First-principles data

5-fold site on the FeF₃(011̄2) surface, reaction FeCl2* + F* + HCl(g) → FeCl3* + HF(g) at a top Fe atom (originally bonded to 5 F), in-plane supercell area: 1.33 nm2 by rev-vdW-DF2//r2SCAN+rVV10 (remark: not checked against measurements; a state may be metastable) → ligand-uptake reaction energy 0.64 eV
O_i point defect near the interface of a-Al₂O₃ on a-InGaZn₄O₇, 0.7 Å into the amorphous Al2O3 from interface 1, bonded to 1 Al + 3 Zn at charge +1, bonded to 1 Al + 1 Ga + 1 Zn at charge -2 by r2SCAN meta-GGA (remark: one site in one model; the glass itself may hold the carrier; the defect moves or rebonds away from this site; not converged with the cell's size; the same calculation in HSE06 missed its lab check) → (0/-2) charge transition level above the a-InGaZn₄O₇ VBM 0.38 eV
interstitial O near the interface of amorphous HfO2 on amorphous InGa3Zn2O8, 1.1 Å into the amorphous InGa3Zn2O8 from interface 1, bonded to 1 Hf + 1 O at charge +2, bonded to 1 Ga + 1 Hf + 1 In at charge -2, Fermi level at the VBM of amorphous InGa3Zn2O8, against O2 molecules by HISS (remark: one site in one model; not checked against measurements) → formation energy, charge state +2 -3.01 eV, formation energy, charge state +1 -1.06 eV, formation energy, charge state 0 0.68 eV
GaSb (F-43m) with Zn on 3.12% of the Ga sites (5.5×10²⁰ cm⁻³), periodic array of neutral dopants, at the undoped r2SCAN+rVV10 lattice, no spin-orbit coupling by LAK on r2SCAN geometries (remark: not checked against measurements) → VBM position above E_F 0.250 eV, E_C − E_F 1.002 eV
AlN(0001), with three F for every four top Al atoms, C atom (in CH3; bonded to 3 H, and to Al of the surface) of reacted GaMe3 (split into C2H6Ga (on Al and F) and CH3 (on Al)), coverage 1.00 per nm² by PBEsol ΔSCF on r2SCAN+rVV10 geometries (remark: its lab check passed, but had no case like this; the slab has an unscreened polarization field; the slab's own field lowers the top's lines by roughly 0.55 eV against the substrate's; other products may be lower) → BE(C 1s) relative to E_vac of the surface prior to adsorption (single-line experimental calibration) 288.62 eV
Ir(111)-(2×2)-O (θ = 1/4, fcc sites), C atom (bonded to 3 H and Si) of intact adsorbed SiMeCl3, coverage 0.98 × 10¹⁴ cm⁻² by r2SCAN+rVV10 (remark: at best metastable, as a reacted form is lower) → d_C-H 1.09 angstrom, d_C-Si 1.83 angstrom, height relative to the topmost heavy atom of the surface before adsorption 2.8 angstrom
α-cristobalite SiO2(101) with 4.9 F per nm², then modified (O replaced by 2 F: 3.7 per nm²), recoil ejection of OSiF3 from the surface, recoil group: whole OSiF₃, direction: outward normal, surface attachment: 1 O-Si bond, depth of group's O below highest atom: 2.54 Å, cell: 1.63 nm², temperature: 0 K by r2SCAN meta-GGA (remark: on a coarse k-mesh that may miss the band edges) → computed pre-recoil slab bandgap 7.14 eV
vacant O site with SH introduced, near the interface of amorphous HfO₂ on amorphous In₂O₃, depth in a-In₂O₃ = 0.6 Å, relative to interface 1 by HISS (remark: one site in one model; a metastable level in HSE06; the glass itself may hold the carrier; the passivant doesn't stay bonded at the defect; includes a wider rearrangement of the stack; its depth differs with its charge; the same calculation in HSE06 missed its lab check) → (+5/+4) charge transition level above the a-In₂O₃ VBM 2.78 eV, (+4/+3) charge transition level above the a-In₂O₃ VBM 0.91 eV
MoCl₅* → MoCl₄* + Cl* on Mo-precovered, Si-terminated Mo₃Si(110) (17.7 Mo/nm²), periodic surface cell of 1.35 square nanometres by r2SCAN+rVV10//rev-vdW-DF2 (remark: the same calculation in rev-vdW-DF2 missed its lab check on clean surfaces' barriers; a reactant or product has no intact minimum; the clean surface's value is doubtful; further bonds break past the saddle) → change in transition-state energy from the clean surface, with both energies relative to the gas -5.13 eV
a-Ga-Zn-O (cation ratio Ga:Zn = 5:1), H atom (of a hydroxyl; nearest O at 0.989 and 1.80 Å; its O has Ga at 1.92 Å (which has 5 O), Ga at 1.95 Å (4 O)) at interstitial H (charge +1; as a hydroxyl; nearest metals Ga at 2.4 Å, Ga at 2.4 Å, Ga at 2.4 Å, Ga at 2.5 Å and Ga at 2.9 Å) by r2SCAN meta-GGA (remark: such values missed their lab check, which had only other elements; a learned potential made the glass) → NQCC C_Q for ²H 0.217 MHz, EFG asymmetry parameter η 0.11
one Ne atom on free-standing graphene with a divacancy whose 4 rim atoms each carry one H by transition-state theory on r2SCAN+rVV10 (remark: not checked against measurements; rough, by a factor of ten or more; no tunnelling) → log10(k/s⁻¹) for crossing the permeation barrier, per pore, from the gas at 1 bar and 25 °C -49.4, log10(prefactor/s⁻¹) for single-pore barrier crossing from the gas (p = 1 bar, T = 25 °C) 5.5, log10(k/s⁻¹) for crossing the permeation barrier, per pore, from the gas at 1 bar and 400 °C -18.5, log10(prefactor/s⁻¹) for single-pore barrier crossing from the gas (p = 1 bar, T = 400 °C) 5.8
Zn₄SeS₃ (P4̄3m, #215), Ni in an interstitial position, alloy with an ordered atomic arrangement by r2SCAN with HSE06 band edges (remark: a lower state may be missing) → most positive thermodynamically stable charge state 2 e, lower end of the stable charge-state range 0.00 e
copper (Cu) (Fm3̄m, #225), substitutional Cd atom by r2SCAN meta-GGA (remark: not checked against measurements) → dissolution energy of Cd, referenced to bulk Cd 0.56 eV
monoclinic zirconia, complex formed by a Ta dopant on a Zr site and an Al dopant on a Zr site, charge -1, spin 1/2, about C1 symmetry, nucleus: Zr with 7 O at 2.04 to 2.28 Å, 3.4 Å from the atom with the most spin by r2SCAN on HSE06 geometries (remark: hardly checked against measurements for such a metal; the isotropic part is numerically unsure by about 3 MHz; the isotropic part lacks core polarization; in a test radical the isotropic part was over 25% off the all-electron value) → ⁹¹Zr Fermi contact term A_iso -10.7 MHz
equilibrium [Mn(C₂H₃O₂)(H₂O)₄]⁺ + H₂O ⇌ [Mn(C₂H₃O₂)(OH)(H₂O)₄] + H⁺ in aqueous solution, ligand, in any protonation state: acetate by r2SCAN-D4/SMD//B3LYP-D4 with 12 explicit outer waters (remark: the same calculation in ωB97M-V/SMD missed its lab check; the method's mean absolute error on like measurements is 2.6 log units; a structure keeps a stray imaginary mode) → ionisation constant pKa at 25 °C 5.8
zirconium silicate (ZrSiO₄) (I4₁/amd, #141), P in an interstitial position by DD-RSH-CAM (remark: a lower state may be missing; the guest may have taken a host atom's site; an unsure finite-size correction; this method missed its lab check) → transition level ε(5+/3+) measured from the VBM 3.95 eV, transition level ε(5+/3+) measured down from the CBM 4.05 eV
gaseous Ge(NH2)(dmamp), name: amido(1-dimethylamino-2-methyl-2-propoxo)germanium by binary-encounter-Bethe (BEB) theory on G0W0 levels//ωB97X-D3(BJ) (remark: not checked against measurements) → electron impact energy at maximum σ_ion 73 eV
an O vacancy near the interface of SiO2 on Si0.75Ge0.25(110) strained to Si, 5.1 Å into the amorphous SiO2 from interface 1, at a site bonded to 2 Si by HISS (remark: one site in one model; one charge is only metastable; its rebonding leaves an atom further out short of a bond; the defect moves or rebonds away from this site; not converged with the cell's size; the same calculation in HSE06 missed its lab check) → thermodynamic charge transition level ε(+2/0) referenced to the Si₀.₇₅Ge₀.₂₅ valence band maximum -0.48 eV
rhombohedral barium titanate, W in an interstitial position by HSE06 hybrid DFT (remark: a lower state may be missing; spin-orbit coupling matters here, and is left out; less sure for a partly filled d or f shell; the host's gap is unsure; the guest may have taken a host atom's site; a less sure level; this method missed its lab check) → transition level ε(3+/2+) measured from the VBM 3.22 eV, transition level ε(3+/2+) measured down from the CBM 0.94 eV
aqueous conversion of [Ce(C6H8N3O2)(H2O)7]²⁺ (tricapped trigonal prismatic, doublet, ligand bound by 1 amine N and 1 carboxyl O, protonated at ring N) to [Ce(C6H8N3O2)(H2O)6]²⁺ (tricapped trigonal prismatic, doublet, ligand bound by 1 amine N, 1 carboxyl O and 1 ring N, protonated at ring N), balanced by liquid water; ligand, in any protonation state: L-histidinate by LC-ωPBE-D3(BJ)/SMD//B3LYP-D4 with no outer waters (remark: not checked against measurements) → ΔG° at 25 °C -12.2 kJ/mol
α-tellurium dioxide (P4₁2₁2, #92), Au dopant on a Te site by r2SCAN meta-GGA → gold Bader net charge at a total defect charge of +1 1.23 e, gold Bader net charge at a total defect charge of -1 1.18 e, gold Bader net charge at a total defect charge of -2 0.90 e, gold Bader net charge at a total defect charge of -3 0.47 e, gold Bader net charge at a total defect charge of -5 0.37 e
HfO₂/SiO₂/Si₀.₇₅Ge₀.₂₅(001) (channel strained to Si), Ge atom (bonded to 3 Si at 2.38 to 2.44 Å; 2.1 Å from the defect's centre; 3.1 Å into the Si0.75Ge0.25 from the Si0.75Ge0.25/SiO2 interface at the channel's upper face) at a Si vacancy (charge -2; 1.7 Å into the Si0.75Ge0.25 from the Si0.75Ge0.25/SiO2 interface at the channel's upper face) in a stack by r2SCAN ΔSCF on HSE06 geometries (remark: atoms' shifts narrowly missed their lab check; one small model of the interface; the alloy is an ordered stand-in; atoms move off their sites) → ΔBE (Ge 2p, same atom, with defect minus without) -1.45 eV
otherwise H-passivated Si(110) surface, reaction Ga(CH3)2* + H* → GaCH3* + CH4(g) (elimination from an adsorbed fragment; the group's CH3 leaves with the other site's H) at two bonded surface atoms (Ge-Ga(CH3)2 and Ge-H), computational cell spanning 1.25 nm^2 by transition-state theory on HSE06-D3(BJ)//r2SCAN+rVV10 with a CCSD(T) cluster correction (remark: not checked against measurements) → log10 of the first-order rate constant for barrier crossing in 1/s at 400 °C -2.6, log10 of the first-order rate constant for barrier crossing in 1/s at 600 °C 1.0, log10 of the first-order rate constant for barrier crossing in 1/s at 800 °C 3.2, log10 of the first-order rate constant for barrier crossing in 1/s at 1000 °C 4.8
VN (P-6m2), Au migration by the vacancy mechanism, on V's site, paired with a vacancy of V by optB86b-vdW on r2SCAN geometries (remark: not checked against measurements; a structure wasn't relaxed in its final electronic state; activation energies built on it missed their lab check) → migration barrier within the (001) plane 3.14 eV, upper bound on the migration barrier for three-dimensional diffusion 3.16 eV, maximum saddle-point energy of the dopant-moving jumps, with the lowest dopant–vacancy pair as zero 2.48 eV